1. rhombohedral CaYAsS (space group #160): r²SCAN lowest optical phonon at the zone centre (negative if imaginary) 138.7 cm⁻¹, mean lattice thermal conductivity at 300 K 7.529 W/(m K), lattice thermal conductivity across the c axis at 300 K 8.367 W/(m K), lattice thermal conductivity along the c axis at 300 K 5.852 W/(m K), mean lattice thermal conductivity at 300 K with a single isotope of each element 7.639 W/(m K)
2. CaScSeS (space group R3m): HSE06 lowest optical phonon at the zone centre (negative if imaginary) 173.4 cm⁻¹
3. monoclinic Hf$_2$ZrSSe$_5$ (space group #8): rVV10 lowest optical phonon at the zone centre (negative if imaginary) 51.46 cm⁻¹
4. tetragonal TiMnGa (space group #107), in the unit cell of VMnGa: HSE06 lowest optical phonon at the zone centre (negative if imaginary) 223.6 cm⁻¹
5. 4H-carborundum, at 10 GPa: r²SCAN lowest optical phonon at the zone centre (negative if imaginary) 200.6 cm⁻¹, mean lattice thermal conductivity at 300 K 542.8 W/(m K), lattice thermal conductivity across the c axis at 300 K 580.4 W/(m K), lattice thermal conductivity along the c axis at 300 K 467.6 W/(m K), mean lattice thermal conductivity at 300 K with a single isotope of each element 627.6 W/(m K) [measured: SiC (4H, P63mc): thermal conductivity 4.8 W/(cm K) (single crystal, 5e+15 carriers per cm³, in the basal plane, 298 K, n-type, steady-state temperature difference); SiC (4H, P63mc) at ambient pressure: thermal conductivity 5 W/(cm K), thermal conductivity 345 W/(m K) (single crystal, along c, 300 K, semi-insulating)]
6. CuAlTe2 (space group I-42d), -1.6% biaxial strain in the (001) plane: r²SCAN lowest optical phonon at the zone centre (negative if imaginary) 60.66 cm⁻¹
7. orthorhombic BaO$_3$ (space group #41): r2SCAN+D3(BJ) lowest optical phonon at the zone centre (negative if imaginary) 38.60 cm⁻¹, mean electronic relative permittivity 3.001, long-wavelength refractive index (mean over directions) 1.732
8. orthorhombic cobalt monosilicide (CoSi) (space group #62), -0.5% [010] uniaxial strain: HSE06 lowest optical phonon at the zone centre (negative if imaginary) 140.8 cm⁻¹
9. monoclinic Be$_3$ZnSeTe$_3$ (space group #6): r²SCAN lowest optical phonon at the zone centre (negative if imaginary) 58.00 cm⁻¹
10. SrLa2Cu (space group P4mm): GGA-PBEsol lowest optical phonon at the zone centre (negative if imaginary) 53.67 cm⁻¹, resistivity from phonons at 300 K (in the basal plane) 83.19 μΩ cm, resistivity from phonons at 300 K (along c) 87.12 μΩ cm, electron-phonon coupling constant λ 0.856, electrons' mean free path at 300 K 2.510 nm
11. hexagonal Ca$_2$NI (space group #194): r²SCAN lowest optical phonon at the zone centre (negative if imaginary) 52.34 cm⁻¹, mean electronic relative permittivity 5.163, long-wavelength refractive index (mean over directions) 2.272, birefringence (extraordinary less ordinary index) 0.011
12. orthorhombic Mg$_2$GaPN$_4$ (space group #31), +0.8% (001) biaxial strain: r2SCAN+D3(BJ) lowest optical phonon at the zone centre (negative if imaginary) 155.2 cm⁻¹, mean electronic relative permittivity 4.363, long-wavelength refractive index (mean over directions) 2.089
13. Ba3SnO (space group Pm-3m), on the lattice of Sr3SnO: HSE06 lowest optical phonon at the zone centre (negative if imaginary) 31.74 cm⁻¹
14. cubic barium difluoride, -2% (001) biaxial strain: GGA-PBEsol lowest optical phonon at the zone centre (negative if imaginary) 191.3 cm⁻¹, mean lattice thermal conductivity at 300 K 8.753 W/(m K), lattice thermal conductivity across the c axis at 300 K 8.609 W/(m K), lattice thermal conductivity along the c axis at 300 K 9.040 W/(m K), mean lattice thermal conductivity at 300 K with a single isotope of each element 8.780 W/(m K) [measured: unstrained BaF2 (Fm-3m): thermal conductivity 12 W/(m K), thermal conductivity 11.7 W/(m K), thermal conductivity 0.109 W/(cm K), or 10.9 W/(m K) (single crystal, 305 K)]
15. Ca3AlO (space group Pm-3m), -0.5% uniaxial strain along [110]: LDA lowest optical phonon at the zone centre (negative if imaginary) 145.9 cm⁻¹
16. rhombohedral GaAl$_4$P$_4$As (space group #160): r²SCAN lowest optical phonon at the zone centre (negative if imaginary) 60.53 cm⁻¹, mean lattice thermal conductivity at 300 K 49.24 W/(m K), lattice thermal conductivity across the c axis at 300 K 58.48 W/(m K), lattice thermal conductivity along the c axis at 300 K 30.77 W/(m K), mean lattice thermal conductivity at 300 K with a single isotope of each element 49.86 W/(m K)